Calculated properties

crystal & space group & case & method & remark & result & measured \\
\hline
(111)-oriented Ni$_2$FeO$_4$ surface & No. 227 & top layer 2 O (out of 3 O), then Fe & r2SCAN & - & WF 5.59 eV & - \\
beta-Ga$_2$O$_3$ & - & pair made of C at the O position and Ca at the Ga position & HSE06 & the host may rearrange around C_O–Ca_Ga(+1) & defect magnetic moment μ in the q = +1 state 0 μB & - \\
FeSbSe & No. 14 & As at the Se position & r2SCAN with HSE06 band edges & Its formation energy is below zero at every Fermi level, so either the crystal takes up this defect in bulk, or a competing phase that would limit it isn't listed & number of unpaired electrons in the 0 charge state 1; number of unpaired electrons in the -1 charge state 0.00 & - \\
MgZnSe2 & Pmn21 & Mg on Zn's site, in the growth that favours it most & r2SCAN+rVV10 with HSE06 band edges & - & formation energy in the 0 charge state with the Fermi level at the valence band maximum -0.02 eV & - \\
Sr2PtSbO6 & C2/m & (100) surface, ending in Sr over O, from the bulk band edges & r2SCAN & The ionisation energy lies outside the usual range, so it may be wrong & E$_{vac}$ − E$_{CBM}$ 0.93 eV & - \\
Ba$_6$SrZr(BO$_3$)$_6$ & No. 148 & Nb at the Zr position & r2SCAN with HSE06 band edges & further charges may be stable & 300 K emission peak width (FWHM) for capture of a VBM hole by the 0 charge state 0.78 eV & - \\
K$_2$UO$_4$ & No. 139 & O self-interstitial, Δμ at the growth limit of lowest defect ΔH$_f$ & r2SCAN with HSE06 band edges & further charges may be stable & formation energy in the 0 charge state with the Fermi level at the valence band maximum 1.70 eV; formation energy in the -1 charge state with the Fermi level at the valence band maximum 5.20 eV; formation energy in the -2 charge state with the Fermi level at the valence band maximum 7.64 eV & - \\
Bi$_2$Pt$_2$O$_7$ pyrochlore & - & Cl at the O position, 48f site at (0.42, 0.12, 0.12) & r2SCAN with HSE06 band edges & further charges may be stable & ZPL position for hole capture by a center of charge 0 1.49 eV; lattice relaxation energy for hole capture by the 0 charge state 0.32 eV; mean phonon energy ħω for hole capture at q = 0 55 meV; S (Huang–Rhys, lower bound) for h⁺ capture at q = 0 5.8; classical activation barrier to radiationless hole capture at a centre of charge 0 1.08 eV; E$_{em}$ (radiative h⁺ capture, initial charge 0) 1.17 eV & - \\
CuZn$_2$AlS$_4$ & No. 121 & Ni at the Zn position & r2SCAN with HSE06 band edges & - & 300 K emission peak width (FWHM) for capture of a VBM hole by the -1 charge state 0.25 eV & - \\
Ba$_6$SnNb$_4$O$_{18}$ & No. 166 & O vacancy defect, 18h site at (0.16, 0.84, 0.53) & r2SCAN with HSE06 band edges & further charges may be stable & number of unpaired electrons in the +2 charge state 0.00; number of unpaired electrons in the +1 charge state 1; number of unpaired electrons in the 0 charge state 0.00 & - \\
Ir & P63/mmc & (0001) surface, ending in Ir over Ir & r2SCAN & - & WF 5.50 eV & Ir (fcc, Fm-3m): work function 5.03 eV (thermal work function) \\
Ra$_2$In$_2$O$_5$ & No. 46 & F at the O position, Wyckoff position 8c at (0.01, 0.75, 0.25), growth conditions giving the defect its lowest formation energy & r2SCAN with HSE06 band edges & - & formation energy in the +1 charge state with the Fermi level at the valence band maximum -1.36 eV; formation energy in the 0 charge state with the Fermi level at the valence band maximum 0.51 eV & - \\
(10$\bar{1}$)-oriented Na$_2$CaP$_2$S$_6$·8H$_2$O surface & No. 15 & top layer 4 H, then S & r2SCAN+rVV10 & - & surface energy 0.28 J m⁻² & - \\
(111)-oriented B20 CoSi surface & No. 198 & top layer half a plane of Si, then 3 Co & r2SCAN & - & WF 4.95 eV & CoSi (P213): work function 4.87 eV (polycrystal) \\
Ca5Ga2Sb6 & Pbam & (010) surface, ending in half a plane of Ca over Ca and Sb & r2SCAN+rVV10 & - & surface energy 0.76 J m⁻² & - \\
Y(SeO3)F & P21/m & (100) surface, ending in F over Se, from the bulk band edges & HSE06 & - & valence band maximum below the vacuum level 8.52 eV & - \\
α-quartz SiO$_2$ & - & diffusion of interstitial Mg, q = +2 & RPA+ on HSE06's orbitals & this method missed its lab check & barrier height for migration in the [0 0 1] direction 0.09 eV & - \\
S$_2$I$_2$O$_{11}$ & No. 14 & Cl at the O position, Wyckoff position 4e at (0.08, 0.67, 0.68) & HSE06 & - & (+/0) thermodynamic transition level above the valence band edge 3.01 eV; (+/0) thermodynamic transition level below the conduction band edge 1.32 eV; (0/-) thermodynamic transition level above the valence band edge 3.28 eV; (0/-) thermodynamic transition level below the conduction band edge 1.06 eV & - \\
(100)-oriented Sc$_3$Cu$_4$Ge$_4$ surface & No. 71 & top layer Sc$_3$Cu$_4$Ge$_4$, then Sc$_3$Cu$_4$Ge$_4$ & r2SCAN & - & isotropic surface stress f (tensile positive) 1.4 N/m & - \\
(0001)-oriented ScZrNi$_4$Al$_2$ surface & No. 187 & top layer Sc, then Ni and, on the other side, top layer Ni, then Al & r2SCAN & - & mean surface energy γ 1.66 J m⁻²; mean tensile surface stress averaged over in-plane directions 0.6 N/m & - \\
SrAgP & No. 194 & O at the P position & r2SCAN with HSE06 band edges & - & (+/0) thermodynamic transition level above the valence band edge 0.25 eV; (+/0) thermodynamic transition level below the conduction band edge 0.64 eV; (0/-) thermodynamic transition level above the valence band edge 0.44 eV; (0/-) thermodynamic transition level below the conduction band edge 0.45 eV & - \\
RbZn$_2$(HPO$_4$)(PO$_4$) & No. 2 & Rb vacancy defect & DD-RSH-CAM & further charges may be stable & (0/-) thermodynamic transition level above the valence band edge 2.79 eV; (0/-) thermodynamic transition level below the conduction band edge 6.36 eV & - \\
KAgO & No. 139 & C at the O position & r2SCAN with HSE06 band edges & - & ZPL position for hole capture by a center of charge 0 1.66 eV; lattice relaxation energy for hole capture by the 0 charge state 0.36 eV; mean phonon energy ħω for hole capture at q = 0 80 meV; classical activation barrier to radiationless hole capture at a centre of charge 0 1.17 eV; E$_{em}$ (radiative h⁺ capture, initial charge 0) 1.30 eV; 300 K emission peak width (FWHM) for capture of a VBM hole by the 0 charge state 0.42 eV & - \\
(010)-oriented BaNi$_2$S$_4$ surface & No. 11 & top layer half a plane of NiS$_2$, then BaNiS$_2$, from the bulk band edges & HSE06 & - & E$_{vac}$ − E$_{CBM}$ 4.02 eV & - \\